With r2SCAN meta-GGA, we obtain for Fe₃Co₄Ge(113) surface (P4/mmm) a surface energy of 2.45 J/m².

Calculations on Cs₄KAu₄Br (P4/mmm) with HSE06 hybrid DFT yield a calculated band gap of 0.73 eV.

With r²SCAN (on a learned potential's structures, which DFT didn't relax again where its forces were small, with any size correction from that potential's own relaxations), we obtain for PrAcAl₂O₆ (R32) (ion: H, by: interstitial, directions: 3) (remark: here with no correction for the supercell's size) a migration barrier for interstitial H in all three directions of 0.28 eV.

Calculations on Cu3Ga (P63/mmc) with r²SCAN+rVV10 yield a formation energy of -0.11 eV per atom.

Calculations on NiCu₂In₅Sn (P3m1) with r2SCAN meta-GGA yield a density of 7.96 g/cm³, an energy above competing phases of 6 meV/atom, a cohesive energy of 3.18 eV/atom and a states at Fermi level of 0.35 per eV per atom.

With HSE06 hybrid DFT, we obtain for AlIrBr₆ (C2) a calculated band gap of 3.21 eV.

Calculations on the (201) surface of Sc2MgCu2 (P4/mbm) with r2SCAN meta-GGA yield a work function of 3.54 eV.

With the RPA on parting layers (on PBEsol's orbitals, with rev-vdW-DF2's spacing and relaxation), we obtain for tetradymite (Bi2Te2S) (R-3m) an exfoliation energy by the RPA of 18.2 meV/Å².